DFT results

| Crystal | Space group | Method | Magnetic moment [Bohr magnetons per atom] |
|---|---|---|---|
| monoclinic PaSn2Br8 | C2/m | r2SCAN+rVV10 | 0.1 |
| triclinic Rb6AgF8 | P-1 | r²SCAN | 0.1 |
| rhombohedral YCo2Ga | R-3m | r²SCAN | 0.8 |
| monoclinic KBiCuBr6 | C2 | r2SCAN+rVV10 | 0.0 |
| TlPuBr5 | C2/c | r2SCAN+rVV10 | 0.6 |
| orthorhombic Y2MgCo2 | Immm | r²SCAN | 0.0 |
| Ni5IrPt6 | Immm | r²SCAN | 0.6 |
| Sc7Pd3 | P63mc | r²SCAN | 0.3 |